DFT results

SevenNet-0 (machine-learned potential) run on Ni3Sn-type La3Al finished: mean atomic volume = 30.9 A^3/atom